1. monoclinic SrCaPb<sub>2</sub>TeSe<sub>2</sub>S in Pm: HSE06 theoretical band gap 2.1 eV